{"formula": "Na2LiBP2", "sg": "P21/c, monoclinic", "xc": "r2SCAN+rVV10", "ρ [g/cm^3]": 1.74, "formation energy ΔE_cp relative to the most competing phases [meV/atom]": 55, "cohesive energy per atom [eV atom⁻¹]": 3.38}
{"formula": "NaCu2Se2", "sg": "P42/m, tetragonal", "xc": "r²SCAN", "ρ [g/cm^3]": 4.63, "formation energy ΔE_cp relative to the most competing phases [meV/atom]": 36, "cohesive energy per atom [eV atom⁻¹]": 3.31, "density of states at the Fermi energy [per eV per atom]": 0.29}
{"formula": "SrRhTl6", "sg": "P4/mmm, tetragonal", "xc": "r²SCAN", "ρ [g/cm^3]": 10.23, "cohesive energy per atom [eV atom⁻¹]": 2.56, "density of states at the Fermi energy [per eV per atom]": 0.436}
{"formula": "LiGaPo2", "sg": "I-42d", "xc": "r2SCAN+rVV10", "ρ [g/cm^3]": 6.34, "formation energy ΔE_cp relative to the most competing phases [meV/atom]": 18, "cohesive energy per atom [eV atom⁻¹]": 2.87}
{"formula": "tetragonal YSF", "xc": "r²SCAN", "ρ [g/cm^3]": 4.78, "formation energy ΔE_cp relative to the most competing phases [meV/atom]": -17, "cohesive energy per atom [eV atom⁻¹]": 6.00, "lab value": "density 4.79 g/cm³ (tetragonal PbFCl type, X-ray density)"}
{"formula": "Li3BaCd2P3", "sg": "R3m", "xc": "r2SCAN+rVV10", "ρ [g/cm^3]": 4.34, "formation energy ΔE_cp relative to the most competing phases [meV/atom]": 32, "cohesive energy per atom [eV atom⁻¹]": 3.01}
{"formula": "K2AgP", "sg": "Cmcm, orthorhombic", "xc": "r2SCAN+rVV10", "ρ [g/cm^3]": 3.29, "formation energy ΔE_cp relative to the most competing phases [meV/atom]": -45, "cohesive energy per atom [eV atom⁻¹]": 2.58}
{"formula": "GaGeS", "sg": "R-3m, rhombohedral", "xc": "r²SCAN", "ρ [g/cm^3]": 4.22, "cohesive energy per atom [eV atom⁻¹]": 3.69}
{"formula": "Cs2GeSbAs", "sg": "Pbam, orthorhombic", "xc": "r2SCAN+rVV10", "ρ [g/cm^3]": 4.47, "formation energy ΔE_cp relative to the most competing phases [meV/atom]": 26, "cohesive energy per atom [eV atom⁻¹]": 2.80}
{"formula": "LiMgPtCu", "sg": "F-43m, cubic", "xc": "r²SCAN", "ρ [g/cm^3]": 8.60, "formation energy ΔE_cp relative to the most competing phases [meV/atom]": 93, "cohesive energy per atom [eV atom⁻¹]": 3.63, "density of states at the Fermi energy [per eV per atom]": 0.27}
{"formula": "LuCuO2", "sg": "R-3m, rhombohedral", "xc": "r2SCAN+rVV10", "ρ [g/cm^3]": 7.84, "formation energy ΔE_cp relative to the most competing phases [meV/atom]": 45, "cohesive energy per atom [eV atom⁻¹]": 6.21}
{"formula": "ZrTa2Tc3", "sg": "P4/mmm", "xc": "r²SCAN", "ρ [g/cm^3]": 12.56, "cohesive energy per atom [eV atom⁻¹]": 7.26, "density of states at the Fermi energy [per eV per atom]": 0.463}